Computed values

the study of adsorption in HSE06+D4 (starting from r2SCAN's structures) predicts that the (100) surface of KHg (P-1) has a hydrogen adsorption energy E_ads at the HSE06-D4 level of 0.24 eV.
the study of adsorption in HSE06+D4 (starting from r2SCAN's structures) predicts that a (121)-oriented orthorhombic GaNb3Si surface (Pmc21) (remark: on one of two sides that nearly tie) has a hydrogen adsorption energy E_ads at the HSE06-D4 level of -1.498 eV.
the study of adsorption in HSE06+D4 (starting from r2SCAN's structures) gives the (201) surface of HfTi3N4 (Cmmm) a hydrogen adsorption energy E_ads at the HSE06-D4 level of -0.41 eV, a chlorine adsorption energy E_ads at the HSE06-D4 level of -2.51 eV and a HSE06-D4 adsorption energy of H relative to that of Cl of 2.10 eV.
the study of adsorption in HSE06+D4 (starting from r2SCAN's structures) gives the (110) surface of Ti5In2Sb (I4/mcm) a hydrogen adsorption energy E_ads at the HSE06-D4 level of -0.805 eV.
the study of adsorption in HSE06+D4 (starting from r2SCAN's structures) predicts that a (10-1)-oriented monoclinic CoSc2Si2 surface (C2/m) has a hydrogen adsorption energy E_ads at the HSE06-D4 level of -1.249 eV.
the study of adsorption in HSE06+D4 (starting from r2SCAN's structures) predicts that a (10-10)-oriented wurtzite InP surface (P63mc) has a hydrogen adsorption energy E_ads at the HSE06-D4 level of 0.12 eV.
the study of adsorption in HSE06+D4 (starting from r2SCAN's structures) predicts that a (210)-oriented orthorhombic OsZrAs surface (Pnma) has a hydrogen adsorption energy E_ads at the HSE06-D4 level of -1.02 eV.
the study of adsorption in HSE06+D4 (starting from r2SCAN's structures) predicts that a (0001)-oriented trigonal Cu2ThP2 surface (P-3m1) (remark: at this coverage) has a hydrogen adsorption energy E_ads at the HSE06-D4 level of 0.75 eV.
the study of adsorption in HSE06+D4 (starting from r2SCAN's structures) predicts that a (10-14)-oriented rhombohedral ordered Hf0.5Ti0.5C surface (R-3m) has a hydrogen adsorption energy E_ads at the HSE06-D4 level of -0.80 eV, a sulfur adsorption energy E_ads at the HSE06-D4 level of -1.58 eV and a HSE06-D4 adsorption energy of H relative to that of S of 0.78 eV.
the study of adsorption in HSE06+D4 (starting from r2SCAN's structures) predicts that a (20-21)-oriented hexagonal Al3Rh2Sr surface (P6/mmm) has a hydrogen adsorption energy E_ads at the HSE06-D4 level of -0.64 eV, a sulfur adsorption energy E_ads at the HSE06-D4 level of -2.863 eV and a HSE06-D4 adsorption energy of H relative to that of S of 2.22 eV.
the study of adsorption in HSE06+D4 (starting from r2SCAN's structures) predicts that a (210)-oriented orthorhombic IrNiSi surface (Pnma) has a hydrogen adsorption energy E_ads at the HSE06-D4 level of -0.873 eV.
the study of adsorption in HSE06+D4 (starting from r2SCAN's structures) predicts that a (011)-oriented monoclinic ZrHfO surface (P21/c) (slab: large) has a hydrogen adsorption energy E_ads at the HSE06-D4 level of -0.91 eV.
the study of adsorption in HSE06+D4 (starting from r2SCAN's structures) gives the (11-21) surface of Sc3CuAl3Si2 (P-62m) (remark: on one of two sides that nearly tie) a hydrogen adsorption energy E_ads at the HSE06-D4 level of -0.81 eV and a HSE06-D4 adsorption energy of H relative to that of CH3 of -0.47 eV.
the study of adsorption in HSE06+D4 (starting from r2SCAN's structures) predicts that the (231) surface of HfRuSi (Ima2) has a hydrogen adsorption energy E_ads at the HSE06-D4 level of -1.36 eV.
the study of adsorption in HSE06+D4 (starting from r2SCAN's structures) gives a (10-10)-oriented γ-MoC surface a hydrogen adsorption energy E_ads at the HSE06-D4 level of -1.65 eV, a chlorine adsorption energy E_ads at the HSE06-D4 level of -2.70 eV and a HSE06-D4 adsorption energy of H relative to that of Cl of 1.04 eV.
the study of adsorption in HSE06+D4 (starting from r2SCAN's structures) predicts that a (111)-oriented cubic BiNiHf surface (F-43m) has a hydrogen adsorption energy E_ads at the HSE06-D4 level of -0.912 eV.